Computed values

Crystal  System  Method  Remark  Initial-state O 1s binding energy relative to the average for oxygen in the defect-free film [eV]  Initial-state O 1s core-level binding energy shift relative to the same atom in the defect-free structure [eV]
a-InGaZnO (In:Ga:Zn = 5:1:3)  O atom (bonded to 3 In and 1 Zn; 3.13 Å from the defect) at an O vacancy holding one H (charge -1; as H on metal; the missing O was bonded to 2 In, 1 Ga and 1 Zn; nearest metals In at 1.8 Å, In at 1.9 Å, In at 2.7 Å, In at 3.3 Å and Ga at 3.6 Å)  DFT (r2SCAN)  not checked against measurements; a learned potential made the glass; it may ionize in a larger cell; metals trap two of the electrons, and in HSE06 such forms are almost never as stable as charge +1; without the cell's charged background, about 0.2 eV higher per unit of positive charge; with the core hole its sign may differ  0.50  0.03
a-InGaZnO4 model prepared by cooling at 270 K/ps  O atom (bonded to 3 In and 1 Ga; to 2 In and 1 Ga without the defect; 3.60 Å from the defect) at interstitial H (charge +1; as a hydroxyl; nearest metals In at 2.7 Å, Zn at 2.8 Å, In at 2.8 Å, In at 3.1 Å and In at 3.1 Å)  DFT (r2SCAN)  not checked against measurements; a learned potential made the glass; includes a lasting rearrangement of the glass; without the cell's charged background, about 0.2 eV higher per unit of positive charge; with the core hole its sign may differ  0.38  0.54
amorphous In-Ga-Zn oxide (In:Ga:Zn = 1:3:2)  O atom (bonded to 3 Ga; 2.70 Å from the defect) at an O vacancy holding one H (charge +1; as H on metal; the missing O was bonded to 3 Ga; nearest metals Ga at 1.7 Å, Ga at 2.0 Å, Ga at 2.2 Å, Ga at 3.5 Å and Ga at 3.5 Å)  DFT (r2SCAN)  not checked against measurements; a learned potential made the glass; without the cell's charged background, about 0.2 eV higher per unit of positive charge; with the core hole its sign may differ  -0.18  0.07